Computed values

Task: estimate the TM result for AuCu4Pd (space group F-43m, no. 216).
Answer: density of states within about 0.2 eV of the Fermi energy 0.438 states/eV per atom

Task: estimate the DFT (r2SCAN) result for ordered Ge1.5Si1.5C (space group Pmm2, no. 25) (external pressure of 1.5 GPa) (remark: without LO-TO splitting).
Answer: highest Γ-point phonon frequency 642 cm-1

Q: What does DFT (PBEsol) give for SrSnC (space group P4/nmm, no. 129) (cell parameters taken from SrSnN)?
A: The c-axis resistivity scaling figure of merit (ρ0λ) is 25.77 10⁻¹⁶ Ω m².

Q: What does SOGGA give for CsKPdGe2 (space group P-6m2) (+2% biaxial strain in the (10-10) plane)?
A: The calculated VBM–CBM gap is 0.35 eV.